Task: estimate the HSE06 result for tetragonal NaGaI2 in P4/mmm.
Answer: calculated minimum direct energy gap 1.86 eV, calculated band gap in the presence of spin-orbit coupling 1.81 eV and calculated spin-orbit-corrected direct band-gap energy 1.81 eV

Q: What does r²SCAN+U+rVV10 give for rhombohedral CuNiF2 in R-3m?
A: The cell volume per atom is 13.8 Å³ per atom.

Q: What does r²SCAN give for HfCoB4 in Pbam?
A: The plasma frequency ωp is 2.88 eV, the r.m.s. Fermi speed is 2.99 ×10⁵ m/s, the bulk resistivity × electron mean free path is 19.4 ×10⁻¹⁶ Ω m², the ωp,min is 2.30 eV, the maximum plasma frequency is 3.29 eV and the ρ0λ along the best axis is 15.2 ×10⁻¹⁶ Ω m².

Q: What does r²SCAN give for tetragonal Y4CuSe3 in I4/mmm?
A: The average QTAIM charge of Y is 1.67 e, the average QTAIM charge of Cu is -1.91 e and the average QTAIM charge of Se is -1.59 e.